Computed values

crystal & space group & system & theory & d$_{min}$(Y–Te), q = +1 [Å] & displacement of Y from the lattice site in charge state +1 [Å] \\
\hline
α-GeTe & R3m & Y on Ge's site & r2SCAN+rVV10 & 3.04 & 0.37 \\